{"formula": "(101) surface of α-cristobalite SiO₂ with 4.9 Q³ silanols per nm²", "case": "reaction O-W(NtBu)2(NMe2)* + H → O-W(NtBu)2* + HNMe2 (ligand's removal by a hydrogen atom; following O-H* + W(NtBu)2(NMe2)2 → O-W(NtBu)2(NMe2)* + HNMe2; the grafted W is bonded to one O of the surface), slab area 1.63 nm² per cell", "xc": "HSE06-D3(BJ)//r2SCAN+rVV10", "remark": "not checked against measurements; the surface has already gained unpaired spins", "reactant adsorption energy (negative if bound) [eV]": -0.73}